Task: estimate the rev-vdW-DF2 result for the band of the bend of OH bonded to Si (mixed with the Si-O stretch of OH bonded to Si; motion of the slab's own bonds; 2 modes per cell) at the reacting site before the step O-HfBr3* + H → O-HfBr2* + HBr (earlier: HfBr4 binds at O-H and loses Br as HBr) on hydroxylated (101) face of α-cristobalite SiO2 with 4.9 OH nm⁻² present as single silanols (lateral cell size 1.6 nm²) (remark: not checked against measurements; less sure, as it couples to atoms that were held).
Answer: IR intensity per cell with the field normal to the surface 76 km/mol

Q: What does r2SCAN+rVV10 give for the reaction O-H* + O-SiCl3* → (O)2SiCl2* + HCl (later ligand exchange; following O-H* + SiCl4 → O-SiCl3* + HCl; the grafted Si is bonded to two O of the surface) on hydroxylated monoclinic-phase HfO2(-111) at 2.3 terminal plus 2.3 bridging OH per nm² (periodic cell with a 1.31 nm² cross section)?
A: The position of the slab's highest filled level on the vacuum scale prior to the reaction step is -7.53 eV and the slab ε_LUMO referenced to the vacuum level (before reaction) is -2.98 eV.